Formula & System & Functional & Remark & Result \\
\hline
cation-codoped polar orthorhombic ZrO$_{2}$ containing La (6.25% of cation sites) and Ta (6.25% of cation sites) & no applied stress, one quasirandom Zr$_{28}$La$_{2}$Ta$_{2}$O$_{64}$ supercell, lowest-energy route found for polarity inversion of 32 f.u., path unconstrained & LDA & not checked against measurements; its saddle is one of uniform reversal & ΔE$_{sw}$ (switching barrier) 20.4 meV per formula unit \\
wurtzite Al$_{0.67}$Sc$_{0.33}$N with oxygen substituted on 12.5% of anion sites and a compensating cation-vacancy concentration of 4.17% of cation sites & zero stress, one Al$_{30}$Sc$_{16}$N$_{42}$O$_{6}$ SQS supercell, coherent switching path through the planar layered-hexagonal structure & PBEsol & not checked against measurements & ΔE$_{sw}$ (switching barrier) 70.1 meV per formula unit; end-point energy difference of the switching path (final minus initial) at fixed dopant arrangement 20.8 meV per formula unit \\